First-principles data

Task: estimate the AM05 result for zinc-blende SnGe.
Answer: energy relative to the P2 structure -78.88 meV/atom